Computed values

PBE0-D3(BJ)//ωB97X-D3(BJ) gives gaseous AlH3(OMe2) (name: (dimethyl ether)trihydridoaluminium) (remark: not checked against measurements; the ion is at best metastable) an anion vertical detachment energy (the anion is in loosely held pieces) of 1.26 eV.
PBEsol ΔSCF on r²SCAN+rVV10 geometries predicts that a C atom (in C3H7ClSi; bonded to 2 H and 2 C) of the adsorbed product of the step O-H* + O-Si(nPr)Cl2* → (O)2Si(nPr)Cl* + HCl (earlier: Si(nPr)Cl3 binds at O-H and loses Cl as HCl) on a-SiO₂ functionalized with OH at 4.1 groups/nm² (surface coverage 0.69 nm⁻²) (remark: its lab check passed, but had no case like this; one small patch, and a learned potential made the glass; the surface is metastable, as it has a lower form; the product may have lower forms) has a core-level C 1s binding energy (from the vacuum level of the adsorbate-free surface, calibrated to one measured line) of 290.49 eV.
r2SCAN predicts that a Zn atom (bonded to 4 O; 2.82 Å from the defect) at interstitial H (charge -1; as a hydroxyl; nearest metals In at 2.5 Å, In at 2.6 Å, In at 2.8 Å, Zn at 2.8 Å and Ga at 3.0 Å) in non-crystalline In–Ga–Zn oxide with [In]:[Ga]:[Zn] = 1:1:2 (remark: such values missed their lab check; a learned potential made the glass; metals trap two of the electrons, and in HSE06 such forms are almost never as stable as charge +1; includes a lasting rearrangement of the glass; the sign means little, as η is near 1) has a quadrupole coupling C_Q of ⁶⁷Zn of 14.7 MHz and a field-gradient asymmetry η of 0.93.
LDA gives Sc-doped anatase TiO₂ with 4 Sc substituting for Ti and 2 oxygen vacancies per 8 formula units (energetically most favorable arrangement found, stress-free (C2/m), referred to the ideal anatase cell with a ≤ b) (remark: the same calculation in r2SCAN+rVV10 missed its lab check; the anatase cell is partly reconstructed) a soft-mode frequency along a of 148 cm-1, a soft-mode frequency along b of 335 cm-1, a soft-mode frequency along c of 335 cm-1, a soft-mode share of the ionic permittivity along a of 0.18, a soft-mode share of the ionic permittivity along b of 0.39 and a soft-mode share of the ionic permittivity along c of 0.27.